Calculated properties

B3AlNAs3 (space group No. 156) was studied in HSE, where its density of states within about 0.2 eV of the Fermi level equals 0.100 states/eV per atom.
GaAu4Mg3 (space group No. 123) was studied in rMS-RPBEl, where its density of states within about 0.2 eV of the Fermi level equals 0.280 states/eV per atom.
In3AlN2P2 (space group Cm) (on the lattice of In3AlN2As2) was studied in optB88-vdW, where its density of states within about 0.2 eV of the Fermi level equals 0.105 states/eV per atom.
Cr3B4 (space group No. 71) was studied in GGA-PBEsol, where its density of states within about 0.2 eV of the Fermi level equals 0.644 states/eV per atom.
CuTiSc2 (space group No. 123) (uniaxially strained by -1.5% along [001]) was studied in LDA, where its density of states within about 0.2 eV of the Fermi level equals 1.193 states/eV per atom and its mean Fermi velocity equals 2.381 10⁵ m/s.
Within MN15-L, TaAu3Te4 (space group No. 111) is found to have a density of states within about 0.2 eV of the Fermi level of 0.072 states/eV per atom.
AlTa5 (space group No. 65) was studied in GGA-PBEsol, where its density of states within about 0.2 eV of the Fermi level equals 0.937 states/eV per atom.
RuCu2O5 (space group I4mm) (-2.4% biaxial strain in the (001) plane, other dimensions held) was studied in LDA, where its density of states within about 0.2 eV of the Fermi level equals 0.216 states/eV per atom.
Within r²SCAN, Co5Cu (space group No. 65) is found to have a density of states within about 0.2 eV of the Fermi level of 0.669 states/eV per atom, a spin polarisation near the Fermi level of -61.10 %, a shear modulus (Hill average) of 82.76 GPa, a Young's modulus (Hill average) of 218.2 GPa, a largest spin moment on one atom of 1.991 μB and a Poisson's ratio (Hill average) of 0.318.
Ru3Ir4 (space group I4/mmm) (on the lattice of Ni3Ir4) was studied in OFR2, where its density of states within about 0.2 eV of the Fermi level equals 0.882 states/eV per atom.
Within r²SCAN, GaMnGe (space group No. 129) is found to have a density of states within about 0.2 eV of the Fermi level of 0.385 states/eV per atom, a spin polarisation near the Fermi level of 43.06 % and a largest spin moment on one atom of 2.581 μB. Experimentally, it has an ordered moment of 1.66 μB (Cu2Sb type, for Mn, M(I) site).
InCuPdHf (space group No. 216) was studied in MS2, where its density of states within about 0.2 eV of the Fermi level equals 0.373 states/eV per atom and its mean Fermi velocity equals 5.313 10⁵ m/s.
PdRuV6 (space group No. 200) was studied in r²SCAN, where its density of states within about 0.2 eV of the Fermi level equals 0.767 states/eV per atom.
LaMg4Ba3 (space group No. 123) was studied in GGA-PBEsol, where its density of states within about 0.2 eV of the Fermi level equals 0.889 states/eV per atom.
ZrSeTe (space group P3m1) (-2.4% biaxial strain in the (0001) plane) was studied in HSE, where its density of states within about 0.2 eV of the Fermi level equals 0.166 states/eV per atom.
NiPdBa2Sb2 (space group No. 187) was studied in WC, where its density of states within about 0.2 eV of the Fermi level equals 0.843 states/eV per atom, its spin polarisation near the Fermi level equals -17.28 % and its largest spin moment on one atom equals 0.273 μB.